Formula	Space group	Case	Method	Remark	Result
Ba3Pd2Ge4(110) slab	C2/m	15.9-Å-thick slab	HSE12s	-	calculated bandgap 0.0 eV
HfTiFeIr	F-43m	neutral Hf-on-Ir antisite, 32-atom cell	SCAN+rVV10	-	density of states N(E) averaged over approximately EF ± 0.4 eV 0.580 states/eV per atom; spin polarization ratio near the Fermi energy 24.47 %; total magnetic moment per cell 8.817 μ_B; highest spin moment of any atom 1.729 μ_B
ordered CdS0.5Se0.5(110) slab	I41/amd	5.9-Å-thick slab	HSE	-	calculated bandgap 0.0 eV
TaNb2Mo3	Cmm2	point defect Zr_Ta, substituted fraction x = 1/4	SCAN+rVV10	-	density of states N(E) averaged over approximately EF ± 0.4 eV 0.749 states/eV per atom
2H-YCuO2	-	point defect Pb_Cu, substituted fraction x = 1/8	r²SCAN	-	cell parameter a 3.516 Å; c 11.71 Å; average of the 2 shortest interatomic distances from the doping site 2.293 Å; change in cell volume per atom 2.018 %
Sc2ZrCo3	P4/mmm	-	SevenNet-0 (machine-learned potential)	-	minimum optical phonon frequency ω_min at the Γ point (imaginary modes negative) 77.45 cm-1
ordered Ba3Mo0.5W0.5O6	R-3	-	GGA-PBEsol	-	V/N 18 Å3/atom
Mn8Co(101) slab	I4/mmm	9.4-Å-thick slab	GGA-PBEsol	doubtful: the cells may be in different spin or electronic states, so their differences needn't come from the stated change	density of states N(E) averaged over approximately EF ± 0.2 eV 1.374 states/eV per atom